Computed values

| Compound | Symmetry | Functional | Result | measured |
|---|---|---|---|---|
| potassium hexabromostannate | P21 | PBEsol | formation energy -1.2 eV/atom | K2SnBr6 (phase not stated): formation enthalpy -1218 kJ/mol (298 K) |
| rock-salt cobalt(II) oxide | - | r2SCAN+U | energy above competing phases 5 meV/atom | - |
| thiodithiazyl dichloride | P21 | r2SCAN+D4 | volume 21 Å³/atom | - |
| Sr3Sm4O9 | C2/m | r2SCAN | formation energy -3.3 eV/atom | - |
| Na5Ti3O8 | F222 | HSE06 | theoretical band gap 0.7 eV | - |
| BaHAt | P4/nmm | r2SCAN+rVV10 | volume 30 Å³/atom | - |
| CsMo2I2Br5 | I41/amd | r2SCAN+U+rVV10 | energy above competing phases 82 meV/atom | - |
| 2H-WS2 | P63/mmc | r2SCAN | formation energy -0.9 eV/atom | formation enthalpy -259.4 kJ/mol (hexagonal, 298 K) |
| HfNi12Ga3 | P4/mmm | r2SCAN | formation energy -0.3 eV/atom | - |
| Rh2SbTe2 | P63/mmc | r2SCAN+rVV10 | magnetic moment 0.0 μB/atom | - |
| Rb2TcI6 | Fm-3m | HSE06 | theoretical band gap 1.7 eV | - |
| Ba3GaSb3 | Pnma | r2SCAN+rVV10 | formation energy -1.1 eV/atom | - |